Calculated properties

We ran BLYP on a (11-20)-oriented surface of PbGaIO6 (P312) (t_film = 7.8 Å) and found that its ionization potential is 6.70 eV. When an isolated sheet of CrSeBr (chromium selenide bromide) (P3m1) (1-layer) is calculated with LDA (remark: doubtful), the ionization potential is 5.34 eV. We ran r²SCAN on a (111)-oriented surface of ReRb2I6 (Fm-3m) (t_film = 19.4 Å) (remark: not the ground state) and found that its ionization potential is 5.72 eV. When an isolated sheet of TlMoOI4 (C2) (1-layer) is calculated with HISS (remark: not the ground state), the ionization potential is 6.59 eV. We ran r²SCAN on a (001)-oriented surface of CdRb2F4 (I4/mmm) (t_film = 13.8 Å) and found that its ionization potential is 6.07 eV. When a (11-20)-oriented surface of SnCdPb2Se4 (R3m) (t_film = 8.4 Å) is calculated with GGA-PBEsol, the ionization potential is 4.66 eV. We ran HSE06 on a (110)-oriented surface of Al2PAs (I-42d) (t_film = 3.9 Å) and found that its ionization potential is 6.37 eV. When an isolated sheet of Hf2S2SeTe (Pm) (1-layer) is calculated with HSEsol (remark: doubtful), the ionization potential is 5.43 eV. When a (10-11)-oriented surface of SrO (strontium oxide) (P63/mmc) (t_film = 9.0 Å) is calculated with HSE06, the ionization potential is 5.25 eV. We ran PBEsol+SOC on the (010) surface of TiVO4 (P21/m) (5.5 Å film) and found that its ionization potential is 4.85 eV. When a (11-20)-oriented surface of NdCsS2 (R-3m) (t_film = 6.3 Å) is calculated with r²SCAN+SOC, the ionization potential is 3.75 eV. We ran r²SCAN on a (010)-oriented surface of BaSiTe3 (P-1) (t_film = 7.7 Å) and found that its ionization potential is 5.28 eV. When a (11-20)-oriented surface of BiKSeTe (R3m) (t_film = 8.7 Å) is calculated with GAM, the ionization potential is 4.39 eV. When an isolated sheet of ZnPbTe2 (R3m) (2 ML) is calculated with sX-LDA (remark: doubtful), the ionization potential is 5.69 eV. We ran r²SCAN+D3(BJ) on a (001)-oriented surface of Nb2Cu3O8 (P-1) (t_film = 11.5 Å) (remark: not the ground state) and found that its ionization potential is 7.55 eV. We ran r²SCAN-L on a (110)-oriented surface of GaIn2As3 (C2221) (t_film = 5.7 Å) and found that its ionization potential is 4.45 eV. We ran SCAN+rVV10 on a (100)-oriented surface of AlInS2 (I4/mcm) (t_film = 3.9 Å) and found that its ionization potential is 5.77 eV. We ran LDA on an isolated sheet of SiP (silicon phosphide) and found that its ionization potential is 6.11 eV. When a (100)-oriented surface of Al3Ga2InP6 (C2) (t_film = 17.6 Å) is calculated with N12-SX, the ionization potential is 5.96 eV. We ran LDA on a neutral selenium antisite on the tellurium site (site 1 of 3) in a sheet of Ga5InTe3Se3 (supercell size: 36 atoms) and found that its ionization potential is 5.41 eV. When a (110)-oriented surface of Ag2O3 (silver(III) oxide) (Fdd2) (t_film = 16.2 Å) is calculated with r²SCAN, the ionization potential is 6.37 eV. We ran r²SCAN+rVV10 on a (100)-oriented surface of W2SrBaO8 (I-4m2) (t_film = 7.8 Å) and found that its ionization potential is 7.52 eV. We ran rVV10 on an isolated sheet of PtVTiSe6 (Cm) (2 ML) and found that its ionization potential is 5.28 eV. When a (100)-oriented surface of AlInCu2Te4 (I-4) (t_film = 15.2 Å) is calculated with GGA-PBEsol, the ionization potential is 4.67 eV.